We ran r2SCAN+rVV10 on C11H6ClO3P [P-1] and found that its 2p-projected electron count per O site in the occupied bands is 4.5, its occupied O 2p band centre relative to the VBM is -4.79 eV, its 3p-projected electron count per Cl site in the occupied bands is 5.3 and its occupied Cl 3p band centre relative to the VBM is -3.01 eV. We ran DFT (r2SCAN) on Co₆Ga₂Hf₃ [Im3̄m] and found that its 4p-projected electron count per Ga site in the occupied bands is 2.7 and its Ga 4p-band center vs. EF (occupied states) is -3.67 eV. We ran DFT (r2SCAN) on Ba₅Sr₆ [Immm] and found that its 5p-projected electron count per Ba site in the occupied bands is 6.0 and its Ba 5p-band center vs. EF (occupied states) is -14.77 eV. When In₂ScZr [P4/mmm] is calculated with DFT (r2SCAN), the 5p-projected electron count per In site in the occupied bands is 2.4 and the In 5p-band center vs. EF (occupied states) is -2.66 eV. We ran DFT (r2SCAN) on CoGa₁₀La₂ [I4/mmm] and found that its 4s-projected electron count per Ga site in the occupied bands is 1.0, its Ga 4s-band center vs. EF (occupied states) is -6.77 eV, its 4p-projected electron count per Ga site in the occupied bands is 2.1 and its Ga 4p-band center vs. EF (occupied states) is -3.61 eV. We ran DFT (r2SCAN) on AlLa₂Rh₂ [Immm] and found that its 3p-projected electron count per Al site in the occupied bands is 1.9 and its Al 3p-band center vs. EF (occupied states) is -2.52 eV. We ran r2SCAN+rVV10 on Ba₂BeSb₂ [Ibam] and found that its 5p-projected electron count per Ba site in the occupied bands is 6.0, its occupied Ba 5p band centre relative to the VBM is -13.65 eV, its 5s-projected electron count per Sb site in the occupied bands is 1.6, its occupied Sb 5s band centre relative to the VBM is -8.60 eV, its 5p-projected electron count per Sb site in the occupied bands is 4.4 and its occupied Sb 5p band centre relative to the VBM is -1.72 eV. When NbNi₄Pt [F4̄3m] is calculated with DFT (r2SCAN), the 4d-projected electron count per Nb site in the occupied bands is 4.3, the Nb 4d-band center vs. EF (occupied states) is -3.11 eV, the 3d-projected electron count per Ni site in the occupied bands is 8.8, the Ni 3d-band center vs. EF (occupied states) is -2.14 eV, the 5d-projected electron count per Pt site in the occupied bands is 9.0 and the Pt 5d-band center vs. EF (occupied states) is -3.66 eV. When alpha-VTeO4 [P21/c] is calculated with r2SCAN+U+rVV10, the 2p-projected electron count per O site in the occupied bands is 4.9 and the occupied O 2p band centre relative to the VBM is -4.09 eV. We ran DFT (r2SCAN) on Co₃Fe₂Ir₄ [C2/m] and found that its 3d-projected electron count per Fe site in the occupied bands is 6.6, its Fe 3d-band center vs. EF (occupied states) is -3.34 eV, its 3d-projected electron count per Co site in the occupied bands is 7.7, its Co 3d-band center vs. EF (occupied states) is -2.55 eV, its 5d-projected electron count per Ir site in the occupied bands is 8.0 and its Ir 5d-band center vs. EF (occupied states) is -3.69 eV. When C₂H₉Ag₂N₂S₃Sb [Pc] is calculated with r2SCAN+rVV10, the 2p-projected electron count per C site in the occupied bands is 2.9, the occupied C 2p band centre relative to the VBM is -6.70 eV, the 2p-projected electron count per N site in the occupied bands is 4.0, the occupied N 2p band centre relative to the VBM is -7.13 eV, the 1s-projected electron count per H site in the occupied bands is 0.6 and the occupied H 1s band centre relative to the VBM is -7.22 eV. We ran DFT (r2SCAN) on Y2Ag5F12 [C2/m] and found that its 4d-projected electron count per Ag site in the occupied bands is 9.8, its occupied Ag 4d band centre relative to the VBM is -1.49 eV, its 4d-projected electron count per Y site in the occupied bands is 0.9, its occupied Y 4d band centre relative to the VBM is -4.88 eV, its 2p-projected electron count per F site in the occupied bands is 5.6 and its occupied F 2p band centre relative to the VBM is -3.98 eV. When Al₃CuGa₄La₂ [P4̄m2] is calculated with DFT (r2SCAN), the 4s-projected electron count per Ga site in the occupied bands is 1.0, the Ga 4s-band center vs. EF (occupied states) is -7.04 eV, the 4p-projected electron count per Ga site in the occupied bands is 2.3, the Ga 4p-band center vs. EF (occupied states) is -3.25 eV, the 3p-projected electron count per Al site in the occupied bands is 2.0 and the Al 3p-band center vs. EF (occupied states) is -3.84 eV. We ran DFT (r2SCAN) on Ge₃La₂PPd₄ [P4̄m2] and found that its 4s-projected electron count per Ge site in the occupied bands is 1.4, its Ge 4s-band center vs. EF (occupied states) is -8.81 eV, its 4p-projected electron count per Ge site in the occupied bands is 2.8, its Ge 4p-band center vs. EF (occupied states) is -3.06 eV, its 3p-projected electron count per P site in the occupied bands is 3.5 and its P 3p-band center vs. EF (occupied states) is -3.96 eV. We ran r2SCAN+rVV10 on OSeSnSr [Pnma] and found that its 4p-projected electron count per Se site in the occupied bands is 4.8 and its occupied Se 4p band centre relative to the VBM is -2.40 eV. When Sc2Mg3Ag [Pmm2] is calculated with DFT (r2SCAN), the 3d-projected electron count per Sc site in the occupied bands is 2.0, the Sc 3d-band center vs. EF (occupied states) is -1.04 eV, the 4d-projected electron count per Ag site in the occupied bands is 9.8 and the Ag 4d-band center vs. EF (occupied states) is -5.00 eV. When CaLa4Zn [P4/mmm] is calculated with DFT (r2SCAN), the 5d-projected electron count per La site in the occupied bands is 2.4, the La 5d-band center vs. EF (occupied states) is -0.91 eV, the 4f-projected electron count per La site in the occupied bands is 0.1, the La 4f-band center vs. EF (occupied states) is -0.63 eV, the 3d-projected electron count per Zn site in the occupied bands is 9.9 and the Zn 3d-band center vs. EF (occupied states) is -7.14 eV. We ran DFT (r2SCAN) on Ge₁₄P₃Si₁₅ [P1] and found that its 3p-projected electron count per P site in the occupied bands is 3.5 and its P 3p-band center vs. EF (occupied states) is -5.39 eV. We ran DFT (r2SCAN) on Ga₄Ni [Im3̄m] and found that its 3d-projected electron count per Ni site in the occupied bands is 8.8, its Ni 3d-band center vs. EF (occupied states) is -2.82 eV, its 4s-projected electron count per Ga site in the occupied bands is 1.1, its Ga 4s-band center vs. EF (occupied states) is -6.58 eV, its 4p-projected electron count per Ga site in the occupied bands is 2.0 and its Ga 4p-band center vs. EF (occupied states) is -3.89 eV. We ran DFT (r2SCAN) on Au₄Si [Im3̄m] and found that its 5d-projected electron count per Au site in the occupied bands is 9.7, its Au 5d-band center vs. EF (occupied states) is -4.26 eV, its 3p-projected electron count per Si site in the occupied bands is 3.4 and its Si 3p-band center vs. EF (occupied states) is -4.25 eV. When Cu₇SrZn₅ [Imm2] is calculated with DFT (r2SCAN), the 3d-projected electron count per Cu site in the occupied bands is 9.8, the Cu 3d-band center vs. EF (occupied states) is -3.06 eV, the 3d-projected electron count per Zn site in the occupied bands is 10 and the Zn 3d-band center vs. EF (occupied states) is -7.70 eV. We ran r2SCAN+rVV10 on C₂₄H₃₄O₂S₂ [P1̄] and found that its 3p-projected electron count per S site in the occupied bands is 3.8 and its occupied S 3p band centre relative to the VBM is -2.92 eV. We ran r2SCAN+U on BaNi2(PO4)2 [R-3] and found that its 5p-projected electron count per Ba site in the occupied bands is 6.0, its occupied Ba 5p band centre relative to the VBM is -10.31 eV, its 3d-projected electron count per Ni site in the occupied bands is 8.2, its occupied Ni 3d band centre relative to the VBM is -2.42 eV, its 3p-projected electron count per P site in the occupied bands is 1.1 and its occupied P 3p band centre relative to the VBM is -5.17 eV. When BaINiO₆ [P312] is calculated with DFT (r2SCAN), the 5p-projected electron count per Ba site in the occupied bands is 5.9, the occupied Ba 5p band centre relative to the VBM is -11.12 eV, the 3d-projected electron count per Ni site in the occupied bands is 8.1, the occupied Ni 3d band centre relative to the VBM is -2.58 eV, the 5p-projected electron count per I site in the occupied bands is 1.4 and the occupied I 5p band centre relative to the VBM is -7.08 eV.